{"compound": "Ba3MnSn2O9 (10-10)", "space_group": "P-3m1, No. 164", "system": "top layer a half-occupied layer of O, then BaMnO, from the bulk band edges", "method": "HSE06", "ionization potential (IP) [eV]": 6.8}
{"compound": "Mg2GaSbN4 (110)", "space_group": "Pmn2_1, No. 31", "system": "top layer GaN, then MgN, from the bulk band edges", "method": "r2SCAN", "ionization potential (IP) [eV]": 5.4}
{"compound": "MgSi16O32 (110)", "space_group": "P2/m, No. 10", "system": "top layer Si (out of Si2O3), then SiO3 (out of Si2O3) and O, from the bulk band edges", "method": "HSE06", "ionization potential (IP) [eV]": 5.2}
{"compound": "In3AlSb4 (210)", "space_group": "P-43m, No. 215", "system": "top layer Sb, then 2 In, from the bulk band edges", "method": "HSE06", "ionization potential (IP) [eV]": 4.5}
{"compound": "Na2SrMg(PO4)2 (001)", "space_group": "C2/c, No. 15", "system": "top layer a half-occupied layer of Sr, then O, from the bulk band edges", "method": "r2SCAN", "ionization potential (IP) [eV]": 5.9}
{"compound": "C10H8Cl2N2OPb (101)", "space_group": "C2, No. 5", "system": "top layer H, then H and HCl, from the bulk band edges", "method": "r2SCAN+rVV10", "ionization potential (IP) [eV]": 5.8}
{"compound": "Rb2Se5 (001)", "space_group": "P2_12_12_1, No. 19", "system": "top layer Se, then RbSe, from the bulk band edges", "method": "HSE06", "ionization potential (IP) [eV]": 5.0}
{"compound": "Cs2NaCo(CN)6 (010)", "space_group": "P2_1/c, No. 14", "system": "top layer N, then N, C and C, from the bulk band edges", "method": "r2SCAN", "ionization potential (IP) [eV]": 7.9}
{"compound": "La2CrO6 (310)", "space_group": "C2/c, No. 15", "system": "top layer O, then 4 O, from the bulk band edges", "method": "HSE06", "ionization potential (IP) [eV]": 7.4}
{"compound": "CuGaTeS", "space_group": "I212121", "system": "(110) surface, ending in CuGaS2 over CuGaTe2, from the bulk band edges", "method": "r2SCAN", "ionization potential (IP) [eV]": 5.0}
{"compound": "TeO3 (010)", "space_group": "Pnna, No. 52", "system": "top layer a half-occupied layer of O, then O and Te, from the bulk band edges", "method": "r2SCAN", "ionization potential (IP) [eV]": 9.6}
{"compound": "GdAl22O34", "space_group": "P-1", "system": "(001) surface, ending in GdO2 over 2 Al, from the bulk band edges", "method": "r2SCAN", "ionization potential (IP) [eV]": 3.1}